Simulation summary

Q: What does r2SCAN+rVV10 give for La3GeP [Pmmn]?
A: The C11 is 105 GPa, the C12 is 38.9 GPa, the C13 is 48.1 GPa, the C22 is 101 GPa, the C23 is 31.5 GPa and the C33 is 99.9 GPa.

Task: estimate the r2SCAN+U result for Ba3NiSb2O9 [P-3m1].
Answer: C11 266 GPa, C12 81.5 GPa, C13 73.6 GPa, C33 281 GPa, C44 79.2 GPa and C14 12.9 GPa

Task: estimate the DFT-r2SCAN result for Cu4Au4In [I4/m].
Answer: C16 8.4 GPa

Task: estimate the r2SCAN+U result for cobalt platinum oxide (CoPtO4) [P2_1/c].
Answer: C46 -47.7 GPa

Task: estimate the DFT-r2SCAN result for manganese iron silicide (MnFeSi2) [P2_1].
Answer: C46 0.4 GPa

Q: What does r2SCAN+rVV10 give for the Y-Sn-Bi compound YSnBi [Cmcm]?
A: The C44 is 37.2 GPa, the C55 is 55.9 GPa and the C66 is 32.4 GPa.

Task: estimate the DFT-r2SCAN result for yttrium scandium zirconium sulfide (YSc2ZrS4) [P2/m].
Answer: C46 41.4 GPa

Task: estimate the DFT-r2SCAN result for the Y-Zr-Rh compound Y2ZrRh2 [Immm].
Answer: C11 135 GPa, C12 132 GPa, C13 74.3 GPa, C22 149 GPa, C23 58.0 GPa and C33 130 GPa

Q: What does DFT-r2SCAN give for the Ta-Pd compound TaPd2 [Immm]?
A: The C44 is 125 GPa, the C55 is 62.7 GPa and the C66 is 125 GPa.

Q: What does r2SCAN+rVV10 give for Ba2MgSbAs [Cmc2_1]?
A: The C11 is 76.0 GPa, the C12 is 24.1 GPa, the C13 is 22.6 GPa, the C22 is 55.5 GPa, the C23 is 27.3 GPa and the C33 is 37.5 GPa.

Task: estimate the r2SCAN+U result for iron chromium vanadium oxide (Fe3CrV4O16) [C2].
Answer: C44 41.3 GPa, C55 42.4 GPa, C66 83.7 GPa, C15 -12.2 GPa, C25 -9.7 GPa and C35 -13.8 GPa

Task: estimate the DFT-r2SCAN result for the Nb-Zn-Al compound Nb2Zn3Al3 [Pmmm].
Answer: C11 251 GPa, C12 86.0 GPa, C13 74.3 GPa, C22 244 GPa, C23 77.3 GPa and C33 255 GPa

Q: What does DFT-r2SCAN give for ordered TiIn0.75Ga0.25 [P4/mmm]?
A: The C11 is 197 GPa, the C12 is 52.2 GPa, the C13 is 66.5 GPa, the C33 is 161 GPa, the C44 is 82.9 GPa and the C66 is 39.5 GPa.

Q: What does DFT-r2SCAN give for strontium copper germanide (Sr2CuGe2) [C2/m]?
A: The C46 is -5.3 GPa.

Q: What does DFT-r2SCAN give for ordered Mg0.5Cd0.5S [P1]?
A: The C11 is 86.4 GPa, the C12 is 38.3 GPa, the C13 is 34.4 GPa, the C22 is 94.4 GPa, the C23 is 51.8 GPa and the C33 is 92.8 GPa.

Task: estimate the r2SCAN+rVV10 result for Tl6SBr4 [P4/mnc].
Answer: C11 31.0 GPa, C12 13.3 GPa, C13 12.7 GPa, C33 43.2 GPa, C44 11.2 GPa and C66 13.3 GPa

Task: estimate the r2SCAN+rVV10 result for yttrium manganese indium selenide (YMnInSe3) [Cmcm].
Answer: C44 1.3 GPa, C55 27.5 GPa and C66 21.0 GPa

Q: What does r2SCAN+rVV10 give for La5As4S [Immm]?
A: The C11 is 132 GPa, the C12 is 24.7 GPa, the C13 is 67.4 GPa, the C22 is 176 GPa, the C23 is 24.4 GPa and the C33 is 130 GPa.

Q: What does DFT-r2SCAN give for the Ta-W-Mo compound Ta6W5Mo [Immm]?
A: The C44 is 63.2 GPa, the C55 is 91.5 GPa and the C66 is 62.9 GPa.

Q: What does DFT-r2SCAN give for the Ti-Ta-Rh compound TiTaRh2 [P4/mmm]?
A: The C11 is 393 GPa, the C12 is 122 GPa, the C13 is 179 GPa, the C33 is 364 GPa, the C44 is 92.3 GPa and the C66 is 53.4 GPa.

Q: What does DFT-r2SCAN give for the V-Al compound VAl [Cmmm]?
A: The C11 is 163 GPa, the C12 is 60.2 GPa, the C13 is 111 GPa, the C22 is 178 GPa, the C23 is 60.5 GPa and the C33 is 237 GPa.

Q: What does r2SCAN+rVV10 give for C10H8CdClN3O2 [P-1]?
A: The C44 is 2.8 GPa, the C55 is 5.2 GPa, the C66 is 5.5 GPa, the C14 is -0.9 GPa, the C15 is -2.7 GPa and the C16 is 2.7 GPa.

Q: What does r2SCAN+rVV10 give for C16H16I2O14Zn2 [C2]?
A: The C46 is -2.3 GPa.

Q: What does DFT-r2SCAN give for Y3Zr2TaN6 [C2/m]?
A: The C11 is 430 GPa, the C12 is 113 GPa, the C13 is 132 GPa, the C22 is 432 GPa, the C23 is 133 GPa and the C33 is 428 GPa.